DFT results

[r2SCAN+rVV10] YCuSn (P6_3mc): B0 = 87 GPa